Calculated properties

When a hydrogen interstitial defect neighboring an aluminum vacancy in 2H-AlN is calculated with PBE0 (remark: v_Al can rearrange into a lower defect), the E_b for (V_Al–Hᵢ) (q = +1) from V_Al (q = 0) + Hᵢ (q = +1) (positive = bound) is 2.57 eV, the E_b for (V_Al–Hᵢ) (q = 0) from V_Al (q = -1) + Hᵢ (q = +1) (positive = bound) is 3.53 eV, the E_b for (V_Al–Hᵢ) (q = -1) from V_Al (q = -2) + Hᵢ (q = +1) (positive = bound) is 4.05 eV and the E_b for (V_Al–Hᵢ) (q = -2) from V_Al (q = -3) + Hᵢ (q = +1) (positive = bound) is 4.60 eV.